- cubic Ti4RuOs3 [Im-3m]: r2SCAN meta-GGA density 12.29 g/cm³, energy above competing phases 1 meV/atom, cohesive energy 6.99 eV/atom, states at Fermi level 0.18 per eV per atom
- orthorhombic cesium tungstate (Cs2WO4) [Pnma]: r2SCAN meta-GGA density 5.19 g/cm³, energy above competing phases -139 meV/atom, cohesive energy 5.33 eV/atom
- tetragonal Y5Ga2Pb13 [I4/m], nonmagnetic calculation: r2SCAN meta-GGA energy of formation -0.37 eV per atom
- monoclinic ordered Sn0.5Ge0.5Te [P2_1/m]: r2SCAN meta-GGA density 6.11 g/cm³, energy above competing phases 45 meV/atom, cohesive energy 3.03 eV/atom
- tetragonal TiVO4 [P-42_1m]: r²SCAN+U energy of formation -2.86 eV per atom
- Li3Pb2Lu3Te8 [R-3m]: r²SCAN+rVV10 net moment 0.00 μB per atom
- tetragonal beryllium silicon nitride (BeSiN2) [P-4m2]: DD-RSH-CAM calculated band gap 5.66 eV
- trigonal Li5MgHf18N24 [P-3m1], (10-12)-oriented surface: r2SCAN meta-GGA surface energy 1.54 J/m²